Calculations on Ba3CaMg2 [P4/mmm] with DFT-PBEsol yield a resistivity times mean free path, ρλ (along c) of 39.40 10⁻¹⁶ Ω m², a Poisson's ratio (Hill average) of 0.232, a longitudinal speed of sound in a polycrystal of 2.979 km/s, a transverse speed of sound in a polycrystal of 1.760 km/s and an elastic Debye temperature of 165.8 K.
With r2SCAN+rVV10, we obtain for Ti3Fe2Zn [#123] (external pressure of 5 GPa) a density of states within about 0.2 eV of the Fermi level of 0.328 states/eV per atom.
With SevenNet-0 (machine-learned potential), we obtain for Ge2BiSbSe5 [Cm] (-1% uniaxial strain along [100]) (remark: without LO-TO splitting) a highest zone-center phonon frequency of 173 cm-1.
With r2SCAN+rVV10, we obtain for Ga3AlP2Sb2 [#25] a formation energy of -0.31 eV/atom.
Calculations on TaNb2Pd6Al3 [#65] with DFT (r2SCAN) yield a density of states within about 0.4 eV of the Fermi level of 0.576 states/eV per atom, a highest zone-centre vibration of the computed cell of 332.9 cm⁻¹ and an energy of mixing from NbPd2Al and TaPd2Al in the P4/mmm structure of -0.632 meV/atom.
With AM05, we obtain for MgBi2O6 [P42/mnm] (+2% uniaxial strain along [001]) an energy relative to the unstrained cell of 3.063 meV/atom and a uniaxial stress, positive in tension of 3.916 GPa.
Calculations on NbCu2Zn3 [P4/mmm] with PET-OMat-S (machine-learned potential) yield a formation energy of -0.10 eV/atom.
Calculations on As2Se3 [C2/m] with PBEsol+D3(BJ) yield a computed smallest direct gap of 0.452 eV. Experimentally, As2Se3 (phase not stated) has a smallest direct gap of 2.2 eV (single crystal, optical absorption and photoconduction).
With rVV10, we obtain for Ge3Te4 [#166] (keeping the Sn3Te4 lattice) a density of states within about 0.2 eV of the Fermi level of 0.938 states/eV per atom.
With PBEsol+SOC, we obtain for Tl3ClBr2 [#164] a bulk modulus of 22 GPa.
Calculations on NbO [#221] with DFT (r2SCAN) (remark: without LO-TO splitting) yield a highest zone-center phonon frequency of 494 cm-1.
With PET-OMat-S (machine-learned potential), we obtain for Y2Sc2AlN5 [Immm] a formation energy of -1.57 eV/atom.
Calculations on InAl4SbAs4 [#44] ((001) in-plane biaxial strain of +0.5%) with DFT (r2SCAN) yield a lattice constant a of 4.165 Å, a lattice constant b of 4.166 Å, a lattice constant c of 29.16 Å, a density of 4.229 g/cm³, a mean distance to the nearest neighbour of 2.515 Å and a shortest distance from As to its first shell of neighbours of 2.478 Å.
With DFT-PBEsol, we obtain for InGaSTe [Pm] (-2% biaxial strain in the (001) plane) (remark: doubtful) a static dielectric constant of 24.1.
With DFT (r2SCAN), we obtain for TiNb2Si2C5 [P3m1] a lowest optical phonon at the zone centre (negative if imaginary) of 57.35 cm⁻¹.
Calculations on FeCo2Zn [Fm-3m] with vdW-DF-cx yield a density of states within about 0.2 eV of the Fermi level of 0.720 states/eV per atom, a mean Fermi velocity of 2.486 10⁵ m/s, a spin polarisation near the Fermi level of -47.46 % and a largest spin moment on one atom of 2.575 μB.